First-principles data

Sn3SSeTe in Imm2 by r²SCAN+rVV10+SOC (remark: doubtful: it includes the strain energy of another functional's geometry) → ΔEf -0.36 eV/atom
Ag2Sb2MnTe6 in C2/m by DFT (r2SCAN) → longitudinal wave velocity of the polycrystalline aggregate 3.095 km/s, isotropic aggregate VS 1.617 km/s, elastic Debye temperature θD 175.6 K